Formula & Symmetry & System & Theory & Remark & Softest optical mode frequency at q = 0 (negative if unstable) [1/cm] \\
\hline
Mg2CoAl & P6_3/mmc, No. 194 & - & PBEsol & - & 112.0 \\
V2GaB & P6_3/mmc, No. 194 & - & PBEsol & - & 99.95 \\
C10H12N2 & Cc, No. 9 & at 1 GPa & PET-OMat-S+D3(BJ) (machine-learned potential) & doubtful: it relaxed to a cell whose proportions differ from the given one's by over 8% & 55.26 \\
MnCoAl4O8 & F-43m, No. 216 & - & PET-OMat-S (machine-learned potential) & not the ground state & 179.6 \\
Ga8N4As3Sb & P3m1, No. 156 & - & PET-OMAD-S (machine-learned potential) & - & 24.63 \\
ordered MgP0.5Sb1.5 & Cmc2_1, No. 36 & - & GAM & - & 28.56 \\
C22F14 & C2/m, No. 12 & - & r2SCAN+D3(BJ) & - & 24.73 \\
MgHf2N & C2/m & - & PET-OMat-S (machine-learned potential) & - & 103.8 \\
Ni3Au2Ga2 & R-3m, No. 166 & - & r2SCAN & - & 80.04 \\
CoNiAgCu & Pmm2, No. 25 & - & r2SCAN & - & 95.15 \\
BaCaP & P4/nmm, No. 129 & - & PBEsol & - & 60.77 \\
MgCd3Zn2O6 & Cm, No. 8 & - & MACE-MPA-0 (machine-learned potential) & - & 45.86 \\